DFT results

galena (PbS) (Fm-3m), Sr on Pb's site by r2SCAN+rVV10 -> Bader charge on Sr for defect charge state q = 0 1.51 e
cubic Y2O3, Sr_Y, substitutional site 8a, coordination number 6 with O ligands, mean bond length at the site 2.28 Å by DFT (r2SCAN) -> Bader charge on Sr for defect charge state q = +1 1.58 e